low-density amorphous InGaZnO4 (5.53 g/cm³), O atom (bonded to 2 In and 1 Zn at 1.79 to 2.12 Å), defect-free, quenched sample 3 by LAK on r2SCAN geometries (remark: such values missed their lab check; a learned potential made the glass) => oxygen-17 quadrupolar coupling C_Q 4.47 MHz